r²SCAN+rVV10 predicts that a-Te₆₁Ge₂₀Ag₁₉ (remark: a learned potential made the glass) has a ρ of 6.26 g/cm³. DFT (r2SCAN) predicts that Zr₅₄Ni₄₆ amorphous alloy (remark: a learned potential made the glass; not converged) has a thermopower S at room temperature of 0.6 μV/K.